First-principles data

LAK with a full core hole on r2SCAN geometries predicts that an O atom (neighbours In at 2.13 Å (which has 6 O), In at 2.14 Å (5 O), In at 2.16 Å (6 O)) in a-InGaO (In:Ga = 1:1) (defect-free, melt-quenched sample 5, broadened by 1 eV, energy scale aligned to the experimental peak of ZnO) (remark: not checked against measurements; a learned potential made the glass) has an O K-edge XAS peak cross-section (1st of 3 peaks) of 1.16 Mb, an oxygen K-edge photoabsorption cross section at peak 2 of 3 of 0.81 Mb and a σ_abs at the 3rd of 3 O K-edge peaks of 0.66 Mb.
r2SCAN+rVV10//rev-vdW-DF2 gives the splitting of surface-bound N(CH3)2 into surface-bound CH3NCH2 and one hydrogen adatom on the molybdenum/silicon-terminated (110) face of tetragonal MoSi2 (remark: the same calculation in rev-vdW-DF2 missed its lab check) an intrinsic activation energy of the surface step, from the adsorbed reactant of 0.98 eV.
r2SCAN molecular dynamics gives one impact of a neutral 50 eV Ar atom on Si(111), with one H on each top Si atom, after 7.8 exchanges per nm² of H for F (incident along the normal, on a line that passes 1.72 Å from F 1.6 Å above the top and 1.72 Å from Si at the top, slab at 0 K, depths below the host's highest atom, negative above it) (remark: one trajectory, not a mean) a kinetic energy of the projectile at t = 27.7 fs of 18.47 eV, a kinetic energy of the projectile at t = 28.7 fs of 12.83 eV, a kinetic energy of the projectile at t = 115.2 fs of 0.81 eV, a kinetic energy of the projectile at t = 212.3 fs of 0.07 eV, a kinetic energy of the projectile at t = 338.3 fs of 0.06 eV and a kinetic energy of the projectile at t = 506.3 fs of 0.12 eV.
DFT (PBEsol) predicts that Sb_3 on θ-TaN(0001) terminated by 1 ML NH at the next N sites (minimum-energy configuration found, non-reacted with the surface) (remark: the same calculation in r2SCAN+rVV10 missed its lab check; an idealized termination) has an energy gain per atom on clustering of isolated adatoms (positive if clustering is favorable) of 1.32 eV, an adatom detachment energy (one atom, final state an isolated adatom) of 1.97 eV and a per-atom atomisation energy of the adsorbed cluster into gas-phase atoms, leaving the clean slab of 2.24 eV.